Task: estimate the r2SCAN on HSE06 geometries result for boron on the carbon site in 4H-SiC (4H polytype, charge 0, spin 1/2, on the quasi-cubic site of C, about C1 symmetry, nucleus: C with 4 Si at 1.87 to 1.90 Å, 3.15 Å from the atom with the most spin) (remark: in a test radical the isotropic part was over 25% off the all-electron value).
Answer: carbon-13 contact hyperfine coupling 4.29 MHz and ¹³C anisotropic hyperfine parameter b (A∥ = a + 2b) 2.95 MHz

Q: What does DD-PBE0 on HSE06 geometries give for the hydrogen–vacancy complex (Hᵢ–Va_C) in diamond (C) (charge -1, spin 1, about C3v symmetry, nucleus: C with 3 C at 1.49 to 1.50 Å, with the most spin, mean of 3 alike)?
A: The carbon-13 contact hyperfine coupling is 110 MHz, the ¹³C anisotropic hyperfine parameter b (A∥ = a + 2b) is 27.2 MHz and the ∫(ρ↑ − ρ↓) dV over the atom's Voronoi cell is 0.482 electrons.